First-principles data

Formula & Symmetry & Theory & Volume [Å³ per atom] \\
\hline
Zn$_{2}$SO & #115 & r2SCAN & 15 \\